Simulation summary

Ga5P3As2 (space group Cm, no. 8), (010) surface plane, film 7.8 angstroms in thickness; BEEF-vdW; ionization energy 5.48 eV
Sn3Ge2S5Se5 (space group Cm, no. 8), two-dimensional crystal, 1 layer thick; HISS (remark: doubtful); ionization energy 6.70 eV
CdZn2S3 (space group P31m), (10-10) surface, 5.8 Å film; SG4; ionization energy 5.87 eV
AlSiP3 (space group Pnma, no. 62), (100) surface plane, film 11.7 angstroms in thickness; WC (remark: doubtful: the cells may differ in a second way, such as a distortion that only some of them made, so their differences needn't come from the stated change); ionization energy 5.01 eV
calcium niobium nitride (Ca2NbN3) (space group C2/c, no. 15), (001) surface plane, film 10.5 angstroms in thickness; TASK; ionization energy 3.24 eV
WC-type ZrSe (space group P-6m2, no. 187), (11-20) surface plane, film 21.2 angstroms in thickness; r2SCAN; ionization energy 3.39 eV
BaIrSbO6 (space group P312, no. 149), (11-20) surface plane, film 8.0 angstroms in thickness; HSE06 (remark: doubtful: the run may have ended in a false, metastable or unconverged electronic or spin state); ionization energy 5.72 eV
zinc zirconium fluoride (Zn2ZrF8) (space group C2/m, no. 12), (001) surface plane, film 12.8 angstroms in thickness; r2SCAN; ionization energy 8.61 eV
potassium mercury telluride (K2HgTe2) (space group C2/m, no. 12), (010) surface plane, film 3.5 angstroms in thickness; r²SCAN+D3(BJ)-ATM; ionization energy 4.66 eV
NbAsO5 (space group P4/n, no. 85), (100) surface plane, film 9.9 angstroms in thickness; PBEsol; ionization energy 7.69 eV
In2Al3P4Sb (space group R3m, no. 160), (11-20) surface plane, film 8.2 angstroms in thickness; PBEsol; ionization energy 5.18 eV
TaAsO5, (100)-oriented slab, thickness: approx. 10 Å, indexing: ordered cell, substitution: Se for outermost O; LDA; ionization energy 5.65 eV